The etch step (*Ge)2(*GeH)Si(OH) + H2O(g) → (*Ge)2Si(OH)2 + *GeH2 (H2O breaking the Si-Ge dimer bond) on Si0.5Ge0.5(100)(2×1) with two H per dimer (one on each atom) (Si site with initial bond lengths Si-O 1.66 Å and Si-Ge 2.39, 2.39, 2.46 Å, breaking the 2.46 Å bond, 1.22 nm² cell) was studied in RPBE//r²SCAN+rVV10 (remark: not checked against measurements; one random arrangement of the alloy), where its pre-reaction adsorption energy (negative = favorable) equals -0.16 eV.
Within RPBE//r²SCAN+rVV10, the reaction O-Zr(C5H5)(NMe2)2* + H2O2 → O-Zr(C5H5)(NMe2)(OOH)* + HNMe2 (co-reactant's ligand exchange; following O-H* + ZrCp(NMe2)3 → O-Zr(C5H5)(NMe2)2* + HNMe2; the grafted Zr is bonded to one O of the surface) on low-cristobalite SiO2(101) carrying 4.9 single (Q³) SiOH groups per 100 Å² (periodic cell with a 1.63 nm² cross section) (remark: not checked against measurements) is found to have an adsorption energy prior to reaction (negative values indicate binding) of 0.55 eV, a final-state energy with the by-product desorbed, referenced to the isolated reactants of -0.97 eV, an E_rxn at the preferred site among those considered (non-interacting reactants to non-interacting products) of -1.13 eV, a reaction energy from isolated reactants to adsorbed products (before desorption) of -0.49 eV and a desorption energy of the gaseous byproduct of -0.48 eV.
The etch step (*Ge)GeBr3 + HCl(g) → *GeH + GeBr3Cl(g) (HCl breaking the last Ge-Ge back bond) on Ge(111) with a single hydrogen atom chemisorbed on each first-layer germanium atom (periodic slab with a lateral area of 1.25 nm²) was studied in HSE06-D3(BJ)//r²SCAN+rVV10 (remark: not checked against measurements), where its pre-reaction adsorption energy (negative = favorable) equals -0.29 eV, its ΣE(isolated products) − ΣE(isolated reactants) equals 0.76 eV, its reaction energy from separated reactants to adsorbed products equals 0.24 eV and its desorption energy E_des of the volatile product equals 0.52 eV.
The ligand transfer F* + Sn(acac)2 → acac* + SnF(acac), which hands acac to a top Al atom (originally bonded to 5 F) on glassy AlF3 (lateral cell area of 1.39 nm²) was studied in HSE06-D3(BJ)//r²SCAN+rVV10 (remark: not checked against measurements; one site of one small amorphous model), where its pre-reaction adsorption energy, negative for a bound state equals -2.33 eV, its energy change of reaction, separated reactants to products after desorption equals -0.71 eV, its reaction energy from the separated reactants to the adsorbed products, before desorption equals -1.44 eV and its desorption energy of the product molecule equals 0.73 eV.